First-principles data

Task: estimate the r²SCAN with spin-orbit coupling, self-consistent result for InMnCl3 (space group R-3, no. 148).
Answer: magnetic anisotropy constant K (r²SCAN, self-consistent) -0.14 MJ/m³ and magnetocrystalline anisotropy energy per magnetic site in r2SCAN with self-consistent spin-orbit coupling -0.121 meV